First-principles data

La on the Hf site adjacent to La on the Zr site in HZO (HfZrO4) (space group Pc, no. 7) (polar orthorhombic phase, Hf and Zr in alternate (001) planes, charge -1, spin 1/2, about C1 symmetry, nucleus: Hf with 7 O at 1.99 to 2.23 Å, 2.21 Å from the atom with the most spin) was studied in HSE (remark: this charge is never the stable one; the defect's images may have set the spin's place; the isotropic part lacks core polarization), where its hafnium-177 hyperfine interaction tensor eigenvalue closest to zero equals -22.5 MHz, its ¹⁷⁷Hf A-tensor eigenvalue of intermediate magnitude equals -23.6 MHz and its ¹⁷⁷Hf principal hyperfine coupling constant (largest in magnitude) equals -25.4 MHz.

Within HSE, Ca on Hf's site next to Nb on Hf's site in monoclinic HfO2 (space group P21/c) (charge 0, spin 1/2, about C1 symmetry, nucleus: Hf with 7 O at 2.04 to 2.22 Å, 2.21 Å from the atom with the most spin) (remark: this charge is never the stable one; the isotropic part lacks core polarization) is found to have a hafnium-177 hyperfine interaction tensor eigenvalue closest to zero of -14.1 MHz, a ¹⁷⁷Hf A-tensor eigenvalue of intermediate magnitude of -15.0 MHz and a ¹⁷⁷Hf principal hyperfine coupling constant (largest in magnitude) of -16.6 MHz.